{"compound": "Co7Fe9", "space_group": "Pm-3m, #221", "system": "Ru incorporated on the Fe sublattice (Ru_Fe) (next to 8 Fe), 11.1% Ru doping", "method": "GGA-PBEsol", "spin polarization near the Fermi level [%]": -41.34, "net spin magnetic moment per cell [Bohr magnetons]": 35.06, "largest local magnetic moment (spin contribution) [Bohr magnetons]": 2.741}
{"compound": "Fe7Co", "space_group": "Im-3m", "system": "Zn substituting for Fe (next to 8 Fe), 14.3% Zn", "method": "GGA-PBEsol", "spin polarization near the Fermi level [%]": -19.24, "largest local magnetic moment (spin contribution) [Bohr magnetons]": 2.516}
{"compound": "Fe (iron)", "system": "(111) surface slab, approx. thickness 8 Å, Ag instead of the outermost Fe", "method": "GGA-PBE", "remark": "doubtful", "spin polarization near the Fermi level [%]": -15.72}
{"compound": "FePt (iron platinum)", "system": "(110) surface slab, thickness ≈ 11 Å, indexed as {100} in the underlying cubic cell, Si substituted for the outermost Fe", "method": "GGA-PBE", "remark": "doubtful", "spin polarization near the Fermi level [%]": -23.44}
{"compound": "L12 FeNi3", "system": "neutral Fe vacancy defect (Vac_Fe), 32-atom simulation cell", "method": "LDA", "spin polarization near the Fermi level [%]": -44.11, "net spin magnetic moment per cell [Bohr magnetons]": 33.45, "largest local magnetic moment (spin contribution) [Bohr magnetons]": 2.699}
{"compound": "brucite-type H2CoO2", "system": "isolated sheet, 2-layer", "method": "rev-vdW-DF2", "spin polarization near the Fermi level [%]": -99.80, "largest local magnetic moment (spin contribution) [Bohr magnetons]": 2.608}
{"compound": "NiCo2Fe", "space_group": "P4/mmm, #123", "method": "GGA-PBEsol", "remark": "doubtful", "spin polarization near the Fermi level [%]": -42.04}
{"compound": "Ni2FeMn(100) surface", "space_group": "I-4m2, #119", "system": "7.0 Å thick film", "method": "GGA-PBEsol", "remark": "not the ground state", "spin polarization near the Fermi level [%]": -43.74, "largest local magnetic moment (spin contribution) [Bohr magnetons]": 3.661}
{"compound": "NiO (nickel oxide)", "space_group": "Fm-3m, #225", "method": "GGA-PBEsol", "remark": "not the ground state", "spin polarization near the Fermi level [%]": -12.38}
{"compound": "Mn3Ir2Al3", "space_group": "P-6m2", "system": "Zn substituting for Al (9-fold site), 8.33% Zn", "method": "optB88-vdW", "remark": "doubtful: the average over energy may be far from the value at the Fermi level itself, and can even change the other way", "spin polarization near the Fermi level [%]": -15.98}
{"compound": "rutile VO2", "space_group": "P42/mnm", "system": "(100) surface, 6.8 Å film", "method": "GGA-PBEsol", "remark": "doubtful", "spin polarization near the Fermi level [%]": 90.23}
{"compound": "NiAs-type CrSb", "space_group": "P63/mmc", "method": "GGA-PBE", "remark": "doubtful: a reported test of magnetic order or of stability may not show what is said of it", "spin polarization near the Fermi level [%]": 31.21}
{"compound": "Co2ThSi2", "space_group": "I4/mmm, #139", "method": "r²SCAN", "remark": "doubtful: the average over energy may be far from the value at the Fermi level itself, and can even change the other way", "spin polarization near the Fermi level [%]": 22.22}
{"compound": "In", "system": "(001) film, about 13 Å thick, with Mo for the outermost In", "method": "GGA-PBE", "spin polarization near the Fermi level [%]": -21.58, "largest local magnetic moment (spin contribution) [Bohr magnetons]": 1.351}
{"compound": "Ni2Pd(10-10) surface", "space_group": "P-3m1, #164", "system": "6.9 Å thick film", "method": "GGA-PBE", "spin polarization near the Fermi level [%]": -74.56}
{"compound": "NbTiO4", "space_group": "I-4m2, #119", "method": "AM05", "remark": "doubtful: the smearing may have much effect on the result", "spin polarization near the Fermi level [%]": 13.84, "largest local magnetic moment (spin contribution) [Bohr magnetons]": 0.138}
{"compound": "double perovskite IrCaBa2O6", "system": "Sb incorporated on the Ir sublattice (Sb_Ir), 1 out of 4", "method": "GGA-PBE", "remark": "not the ground state", "spin polarization near the Fermi level [%]": 30.10}
{"compound": "Al (aluminum)", "system": "(311) surface slab, approx. thickness 11 Å, Ti instead of the outermost Al", "method": "optB86b-vdW", "spin polarization near the Fermi level [%]": 29.96, "largest local magnetic moment (spin contribution) [Bohr magnetons]": 0.573}
{"compound": "MnSb2Se4", "space_group": "P-1", "system": "neutral Se vacancy (site 4 of 4), 28-atom cell", "method": "LDA", "remark": "not the ground state; doubtful", "spin polarization near the Fermi level [%]": 7.84}
{"compound": "FeCo5", "space_group": "P-6m2", "method": "GGA-PBEsol", "remark": "doubtful", "spin polarization near the Fermi level [%]": -41.06}
{"compound": "MnO2 (manganese dioxide)", "system": "(100) surface slab, approx. thickness 9 Å, Se instead of the outermost O", "method": "LDA", "spin polarization near the Fermi level [%]": -19.63, "largest local magnetic moment (spin contribution) [Bohr magnetons]": 2.290}
{"compound": "FeCo(010) surface", "space_group": "Cmmm, #65", "system": "8.0 Å thick film", "method": "GGA-PBEsol", "spin polarization near the Fermi level [%]": -65.85, "largest local magnetic moment (spin contribution) [Bohr magnetons]": 2.851}
{"compound": "Co2Hf", "space_group": "Fd-3m, #227", "method": "GGA-PBEsol", "remark": "doubtful", "spin polarization near the Fermi level [%]": -4.29, "largest local magnetic moment (spin contribution) [Bohr magnetons]": 0.095}
{"compound": "K2OsBr6 (potassium hexabromoosmate)", "space_group": "Fm-3m, #225", "method": "LDA", "spin polarization near the Fermi level [%]": -46.62, "largest local magnetic moment (spin contribution) [Bohr magnetons]": 1.351}